r²SCAN run on alpha-quartz SiO₂, Be atom occupying a Si lattice site (Be_Si), charge -2, atom: Si with 4 O at 1.56 to 1.65 Å, 3.0 Å from the defect finished: ground-state partial charge on silicon from Bader analysis = 3.20 e, Si Bader charge variation ΔQ with respect to the perfect lattice = -0.03 e
ωB97M-V//ωB97X-D3(BJ) run on the gas-phase dissociative electron attachment e⁻ + Hf(NMe2)3(OH) → Hf(NMe2)3⁻ + OH (remark: not checked against measurements) finished: minimum energy thermochemically required for the reaction at 0 K = 5.73 eV
r²SCAN+rVV10 run on OH- and H-covered (10-10) face of GaN (one OH on each topmost gallium, one H on each topmost nitrogen), etch step *Ga + *OH + HCl(g) + H2O(g) → *Ga-Cl + H2O(g) + H2O(g) (HCl turning OH into H2O, with H2O as the proton's relay), 0.99 nm² cell (remark: charges from the smooth valence density) finished: partial charge (Bader) on the reacting gallium at the transition state = 1.66 e, partial charge (Bader) on the reacting chlorine at the transition state = -0.67 e
rev-vdW-DF2//r²SCAN+rVV10 run on bulk crystalline ScF₃ (Pm-3m), etch reaction ScF3(s) + HBr(g) → ScF2Br(g) + HF(g) (remark: only r2SCAN+rVV10 has a lab check's verdict) finished: energy of the overall reaction per atom removed = 3.40 eV
RPBE//r²SCAN+rVV10 run on HfF4(100) with one added HfF4 unit, ligand transfer F* + SiHCl(CH3)2 → Cl* + SiHF(CH3)2, which hands Cl to the added Hf atom (originally bonded to 6 F), 1.52 nm² cell (remark: r2SCAN+rVV10 missed its lab check on barriers) finished: energy barrier from the adsorbed state = 0.74 eV, ETS − E_separated reactants = 0.76 eV, transition-state energy relative to the adsorbed products = 0.83 eV, Ea,overall (largest rise from any state to a later one, incl. desorption) = 0.76 eV
LAK on r²SCAN geometries run on amorphous In-Ga-Zn oxide (In:Ga:Zn = 1:3:2), Zn atom (bonded to 3 O and 1 H; to 4 O without the defect; 1.93 Å from the defect) at an O vacancy holding two H (charge +2; as one H on metal and a hydroxyl; the missing O was bonded to 1 In, 1 Ga and 2 Zn; nearest metals Ga at 1.7 Å, Zn at 2.1 Å, Zn at 2.3 Å, In at 2.8 Å and Ga at 3.5 Å) (remark: such values missed their lab check; a learned potential made the glass) finished: ⁶⁷Zn NMR quadrupolar coupling parameter C_Q = 41.0 MHz
PBEsol ΔSCF on r²SCAN geometries run on sapphire (Al₂O₃), Rh interstitial (Rhᵢ), charge -1, atom: Rh with 5 O at 2.00 to 2.56 Å and 4 Al at 2.17 to 2.59 Å, part of the defect (remark: such values missed their lab check, which had only other elements) finished: Rh 3d core-level shift with respect to Rh_Al in the 0 charge state = -4.60 eV
ωB97M-V//ωB97X-D3(BJ) run on gas-phase dissociation Zr(iPr)Cl3⁺ → ZrCl3⁺ + iPr (remark: not checked against measurements) finished: dissociation energy at 0 K = 2.05 eV
PBEsol run on planar-constrained hexagonal h-Al₀.₇₅Sc₀.₂₅N with 2.08% of the cations replaced by Lu, stress-free, one quasi-random Al35Sc12LuN48 cell (remark: not checked against measurements) finished: energy difference from the wurtzite phase, E − E_wurtzite = 75.8 meV per formula unit
HSE06 run on a-Ga-Zn-O (Ga:Zn = 1:2) containing an O_i defect, at a site where it rests at charge 0 as a peroxide ion, with O bonded to Ga at 1.89 Å, Zn at 1.98 Å, and O bonded to Zn at 1.96 Å, Zn at 1.98 Å, Fermi level at the conduction band minimum, against ½O2 (remark: a learned potential made the glass; not checked against measurements, and a related check on crystals missed; one site in one model) finished: energy required to form the defect in charge state 0 = 0.76 eV, energy required to form the defect in charge state -2 = -1.91 eV
B3LYP-D4/C-PCM run on third saddle point along the reaction path for Si–O bond rupture by H₂SO₄ in water-solvated Si(OH)F₂-OSiH₃ (cluster model for SiO₂), 3 further explicit waters, etchant at 1 mol/L, its parts already together, associative path; at this point: Si-O breaks finished: Si(central)–O(leaving) bond length = 2.301 Å, magnitude of the imaginary frequency ν‡ = 162 cm⁻¹
RPBE//rev-vdW-DF2 run on CH₃ on the mixed cobalt/silicon-terminated CoSi (100) surface (remark: the same calculation in rev-vdW-DF2 missed its lab check on binding energies) finished: harmonic Gibbs free energy of adsorption at 10 Pa and 200 °C = -0.51 eV, harmonic Gibbs free energy of adsorption at 10 Pa and 300 °C = -0.27 eV, harmonic Gibbs free energy of adsorption at 10 Pa and 400 °C = -0.02 eV
r²SCAN run on amorphous In-Ga-O with In:Ga = 3:1, H on metal at interstitial H (charge -1) (remark: such values missed their lab check, which had only other elements; a learned potential made the glass; some sites aren't minima in HSE06; some sites include a lasting rearrangement of the glass; most sites probably have a lower form) finished: arithmetic mean of the ²H C_Q magnitudes at 16 sites = 0.064 MHz, lowest absolute value of C_Q(²H) across 16 sites = 0.032 MHz, largest absolute ²H quadrupole coupling constant C_Q among 16 sites = 0.110 MHz, SD (1σ) of abs(C_Q) for ²H over 16 sites = 0.020 MHz
r²SCAN+rVV10 run on cubic zinc-blende AlN with 33.3% of the cations substituted by Dy, stress-free, one quasi-random Al32Dy16N48 cell finished: Al effective coordination number = 4.0, mean interatomic distance from Al to its bonded neighbors = 1.921 Å, Dy effective coordination number = 4.0, mean interatomic distance from Dy to its bonded neighbors = 2.230 Å, N effective coordination number = 3.4, mean interatomic distance from N to its bonded neighbors = 1.966 Å
PBEsol ΔSCF on r²SCAN+rVV10 geometries run on O-precovered Ru(0001) (0.25 ML, hcp sites, 2×2), surface Ru atom (bonded to 9 Ru, and to 2 C of the adsorbate; 1.2 Å below the adsorbate-free surface's top heavy atom) beside the adsorbed product of the step RuCp2 → C10H9Ru* + H* (RuCp2 dissociates at a C-H bond of a ring), coverage 0.99 per nm² (remark: its lab check passed, but had no case like this; the product may have lower forms) finished: Ru 3d5/2 binding energy (referenced to the Fermi level, calibrated to one measured line) = 279.63 eV, XPS chemical shift of Ru 3d5/2 from the substrate component = -0.36 eV
DD-PBE0 on r²SCAN geometries run on extra Zn atom in densified amorphous SiO₂, charge +2, Fermi level at mid-gap, mean over cells' lowest sites (remark: not checked against measurements; the glass is a bond-switching model) finished: dissolution energy with respect to a free Zn atom = -0.05 eV